Formula  System  Theory  Remark  Result
cluster of 6 Ti atoms on a WSe2 monolayer  energetically best arrangement flat on the substrate  r2SCAN+rVV10  the flat form isn't level  minimum intra-cluster Ti-Ti bond length 2.35 Å; shortest distance to a surface Se atom 2.40 Å; total Bader charge of the cluster 3.01 e; Hirshfeld-partitioned net spin moment on the supported cluster 1.4 Bohr magnetons; E_adh (vs. isolated cluster at its as-adsorbed geometry, positive if bound) 5.87 eV
5-atom titanium nucleus on the clean GaN(10-10) surface  energetically preferred 3D or upright adsorption geometry  r2SCAN+rVV10  -  minimum intra-cluster Ti-Ti bond length 2.60 Å; shortest distance to a surface N atom 2.15 Å; total Bader charge of the cluster 4.08 e; Hirshfeld-partitioned net spin moment on the supported cluster 1.9 Bohr magnetons; E_adh (vs. isolated cluster at its as-adsorbed geometry, positive if bound) 12.90 eV